Compound, Space group, System, Functional, Remark, Result
CaAuAs, P63/mmc, "La substituting for Ca, 12.5% La", r2SCANh, doubtful, total spin moment m_s of the cell 0.004 Bohr magnetons; maximum site-projected spin moment 0.000 Bohr magnetons
boron subarsenide (B6As), -, "Te substitutional on As, 1 in 4", HSEsol, doubtful, total spin moment m_s of the cell 0.000 Bohr magnetons; maximum site-projected spin moment 0.000 Bohr magnetons
Cd3Zn2S5, Cm, "neutral Zn vacancy (site 2 of 2), 30-atom cell", DFT (PBE), "doubtful: the moment doesn't fit the electron count, so bands are partly filled on this k-mesh", total spin moment m_s of the cell 1.002 Bohr magnetons; maximum site-projected spin moment 0.130 Bohr magnetons
CsSbP2O8, P-3, "neutral P vacancy, 36-atom cell", DFT (PBEsol), -, total spin moment m_s of the cell 1 Bohr magnetons; maximum site-projected spin moment 0.441 Bohr magnetons
lithium strontium cobalt nitride (LiSr2CoN2), #136, "Mg substitutional on Li, 1 in 4", DFT (PBE), "doubtful: the moment doesn't fit the electron count, so bands are partly filled on this k-mesh", total spin moment m_s of the cell 7.516 Bohr magnetons; maximum site-projected spin moment 1.527 Bohr magnetons
indium aluminum arsenide (In2AlAs3), #156, "Si substitutional on As (site 5 of 6), 1 in 24", r2SCAN meta-GGA, "doubtful: the moment doesn't fit the electron count, so bands are partly filled on this k-mesh", total spin moment m_s of the cell 0.556 Bohr magnetons; maximum site-projected spin moment 0.083 Bohr magnetons
3C-aluminium nitride, -, "neutral interstitial H atom, 32-atom cell", DFT (PBEsol), doubtful, total spin moment m_s of the cell 0.216 Bohr magnetons; maximum site-projected spin moment 0.002 Bohr magnetons
WSSe, #156, "Sb substitutional on Se (site 2 of 4), 1 in 12", r2SCAN+D3(BJ), "doubtful: the moment doesn't fit the electron count, so bands are partly filled on this k-mesh", total spin moment m_s of the cell 0.875 Bohr magnetons; maximum site-projected spin moment 0.130 Bohr magnetons
silicon dioxide (SiO2), #1, "Ga substitutional on Si (site 4 of 4), 1 in 8", PBEsol+D3, doubtful, total spin moment m_s of the cell 0.049 Bohr magnetons; maximum site-projected spin moment 0.135 Bohr magnetons
NiBrI, #160, "S substitutional on Br, 1 in 8", PBE+D3(BJ), "doubtful: the moment doesn't fit the electron count, so bands are partly filled on this k-mesh", total spin moment m_s of the cell 0.768 Bohr magnetons; maximum site-projected spin moment 1.231 Bohr magnetons
gallium aluminum nitride (GaAl5N6), #157, "neutral Ga antisite on the N site (site 1 of 3), 36-atom cell", DFT-LDA, -, total spin moment m_s of the cell 2 Bohr magnetons; maximum site-projected spin moment 0.919 Bohr magnetons
trigonal GST147, -, "Ti substitutional on Sb (site 1 of 2), 25% Ti", HSEsol, -, total spin moment m_s of the cell 1.001 Bohr magnetons; maximum site-projected spin moment 0.974 Bohr magnetons
indium aluminum nitride (In2AlN3), #156, "neutral In-site vacancy (site 1 of 2), 24-atom cell", r2SCAN meta-GGA, -, total spin moment m_s of the cell 3 Bohr magnetons
BaPbTi2O6, I4mm, "F substituting for O (next to 1 Ti), 1 in 18", r2SCAN meta-GGA, doubtful, total spin moment m_s of the cell 0.112 Bohr magnetons; maximum site-projected spin moment 0.052 Bohr magnetons
GeSi2N4, #11, "neutral Si-site vacancy (site 2 of 2), 28-atom cell", PBE+D3(BJ), doubtful, total spin moment m_s of the cell 4 Bohr magnetons
ordered K0.5Li0.5TaO3, #146, "neutral O-site vacancy (4-fold site), 30-atom cell", DFT (PBEsol), "doubtful: the moment doesn't fit the electron count, so bands are partly filled on this k-mesh", total spin moment m_s of the cell 0.959 Bohr magnetons; maximum site-projected spin moment 0.053 Bohr magnetons
calcite-type scandium orthoborate, -, "N substitutional on O, 8.33% N", DFT (PBEsol), -, total spin moment m_s of the cell 1 Bohr magnetons; maximum site-projected spin moment 0.279 Bohr magnetons
W2S3Se, P3m1, "P substituting for S (site 1 of 3), 16.7% P", DFT-LDA, doubtful, total spin moment m_s of the cell 0.160 Bohr magnetons; maximum site-projected spin moment 0.099 Bohr magnetons
BiSb5Te6, #156, "Ge substitutional on Sb (site 5 of 5), 20% Ge", DFT-LDA, doubtful, total spin moment m_s of the cell 0.000 Bohr magnetons; maximum site-projected spin moment 0.000 Bohr magnetons
cubic K3Sb, Fm-3m, "neutral Sb vacancy, 32-atom cell", HSE06 hybrid DFT, -, total spin moment m_s of the cell 1 Bohr magnetons; maximum site-projected spin moment 0.022 Bohr magnetons
ordered Ga0.5Al0.5P0.5As0.5, #156, "Si substitutional on Ga (next to 3 As and 1 P), 1 in 8", DFT-LDA, doubtful, total spin moment m_s of the cell 0.000 Bohr magnetons; maximum site-projected spin moment 0.000 Bohr magnetons
Al3BN4, #111, "Be substitutional on Al (site 2 of 2), under +2.4% of biaxial strain in the (001) plane, 1 in 12", PBE+D4, doubtful, total spin moment m_s of the cell 0.479 Bohr magnetons; maximum site-projected spin moment 0.059 Bohr magnetons
CuGaW2O8, P2, "neutral W vacancy (6-fold site), 24-atom cell", DFT (PBE), -, total spin moment m_s of the cell 2 Bohr magnetons; maximum site-projected spin moment 0.461 Bohr magnetons
orthorhombic barium dihydride, -, "Y substitutional on Ba, 1 in 8", HSE06 hybrid DFT, doubtful, total spin moment m_s of the cell 1 Bohr magnetons